At the HSE06-D3(BJ)//r²SCAN+rVV10 level, PH3 adsorbed on dried amorphous SiO<sub>2</sub> surface exposing strained Si sites (free OH density 1.4 nm⁻²) (1.45 nm² surface unit cell) (remark: not checked against measurements; one patch of a glass that a learned potential made; the slab has a lower form) shows an E<sub>ads</sub> of the molecule (negative = bound) of -0.72 eV.

According to RPBE//r²SCAN+rVV10, H2 adsorbed on a full inhibitor layer of aniline (bound by aniline → C6H6N* + ½ H2; 2.6 per nm²) on clean Mo(110) (1.54 nm² surface unit cell) (remark: r2SCAN+rVV10 missed its lab check on layers' densities and losses) has an E<sub>ads</sub> of the molecule (negative = bound) of 0.02 eV.

At the RPBE//r²SCAN+rVV10 level, H2 adsorbed on TiN(111), with a full layer of O in the places of the next N, and H on one O in three, carrying the product of O-H* + RuCp2 → O-Ru(C5H5)* + CpH (0.93 nm² surface unit cell) (remark: not checked against measurements) shows an E<sub>ads</sub> of the molecule (negative = bound) of 0.01 eV.

According to optB88-vdW//r²SCAN+rVV10, (cyclopentadienyl)tris(dimethylamido)hafnium adsorbed on a full inhibitor layer of 3-hexyne (bound by hexyne → C6H9* + ½ H2; 2.7 per nm²) on clean Cu(111) (1.48 nm² surface unit cell) (remark: not checked against measurements; the inhibitors move aside, over an unknown barrier) has an E<sub>ads</sub> of the molecule (negative = bound) of -1.08 eV.

According to rev-vdW-DF2//r²SCAN+rVV10, tetrakis(dimethylamido)hafnium adsorbed on a full inhibitor layer of trimethoxy(propyl)silane (bound by Si(nPr)(OMe)3 + H* → SiC5H13O2* + CH4O; 2.0 per nm²) on amorphous TiO2 with 4.1 OH per nm² (1.46 nm² cell) (remark: not checked against measurements; one patch of a glass that a learned potential made) has an E<sub>ads</sub> of the molecule (negative = bound) of -0.80 eV.

At the HSE06-D3(BJ)//r²SCAN+rVV10 level, dicarbonyl(cyclopentadienyl)(ethyl)ruthenium adsorbed on a full inhibitor layer of acetic acid (bound by AcOH + NH2* → C2H3O2* + NH3; 4.3 per nm²) on a-Si<sub>3</sub>N<sub>4</sub> surface bearing 4.3 NH<sub>2</sub> groups and 4.3 NH groups per nm² (1.16 nm² surface unit cell) (remark: not checked against measurements; one patch of a glass that a learned potential made; the slab has a lower form) shows an E<sub>ads</sub> of the molecule (negative = bound) of -0.83 eV.

According to rev-vdW-DF2//r²SCAN+rVV10, bis(ethylcyclopentadienyl)ruthenium adsorbed on a full inhibitor layer of (dimethylamino)trimethylsilane (bound by SiMe3(NMe2) + H* → SiC3H9* + C2H7N; 3.4 per nm²), less one molecule per cell, on Si(100)-2×1 fully covered by H–Si–Si–OH dimers with the same orientation along the row (1.18 nm² surface unit cell) (remark: not checked against measurements) has an E<sub>ads</sub> of the molecule (negative = bound) of -0.88 eV.

According to optB88-vdW//r²SCAN+rVV10, acetylacetone (enol) adsorbed on hydroxylated monoclinic ZrO2(-111), with 4.5 bridging OH per nm² (1.33 nm² cell) (remark: not checked against measurements) has an E<sub>ads</sub> of the molecule (negative = bound) of -1.22 eV.

According to r²SCAN+rVV10, CF3C2H4SH adsorbed on clean W(110) (1.13 nm² surface unit cell) has an E<sub>ads</sub> of the molecule (negative = bound) of -2.01 eV.

According to rev-vdW-DF2//r²SCAN+rVV10, (1-ethyl-1,4-cyclohexadiene)(ethylbenzene)ruthenium adsorbed on amorphous HfO<sub>2</sub> film surface with an areal OH density of 6.7/nm² (1.19 nm² surface unit cell) (remark: not checked against measurements; crowded by its periodic images; one patch of a glass that a learned potential made) has an E<sub>ads</sub> of the molecule (negative = bound) of -1.15 eV.

According to rev-vdW-DF2//r²SCAN+rVV10, (cyclopentadienyl)tris(dimethylamido)hafnium adsorbed on a full inhibitor layer of acetylacetone (enol) (bound by Hacac → C5H7O2* + ½ H2; 2.5 per nm²) on bare Ru(0001) (1.57 nm² cell) (remark: not checked against measurements) has an E<sub>ads</sub> of the molecule (negative = bound) of -0.87 eV.

At the optB88-vdW//r²SCAN+rVV10 level, HfI4 adsorbed on OH-terminated a-MoO<sub>3</sub> (4.1 OH/nm²) as a model for molybdenum native oxide (1.46 nm² surface unit cell) (remark: not checked against measurements; includes a rearrangement of the surface; one patch of a glass that a learned potential made) shows an E<sub>ads</sub> of the molecule (negative = bound) of -1.52 eV.